Simulation summary

At the r2SCAN level, TiIrZnCu (space group F-43m) shows a mass per unit volume of 11.04 g cm⁻³, an average nearest-neighbor distance ⟨d_NN⟩ of 2.622 angstrom, a lattice parameter a of 6.055 angstrom and an average nearest-neighbor distance at the 8-coordinate Zn site of 2.622 angstrom.

According to PBEsol, In3B2As5 (space group Imm2) has a bulk modulus B_0 of 75 GPa.

According to HSE12+SOC, LiAl2 intermetallic (space group Fm-3m) has a V/N of 17 Å3/atom.

According to PBEsol, Ca3SeSi2C (space group Cmmm) has a V/N of 27 Å3/atom.